Computed values

At the PBEsol level, niobium monophosphide (I4_1md) (+1.6% biaxial strain in the (001) plane, other dimensions held) shows an energy difference ΔE with respect to the unstrained lattice of 11.87 meV/atom and a ⟨σ∥⟩ (tension positive) of 7.752 GPa.
At the rev-vdW-DF2 level, copper(I) gallium oxide (Cmc2_1) (+1.5% biaxial strain in the (001) plane, other dimensions held) shows an energy difference ΔE with respect to the unstrained lattice of 4.780 meV/atom and a ⟨σ∥⟩ (tension positive) of 4.541 GPa.
According to HSE06@PBE, Li2TaNbO6 (R-3) has a theoretical band gap of 4.7 eV.
According to PBE, PtCuTe2 (P4/mmm) has a theoretical band gap of 0.0 eV.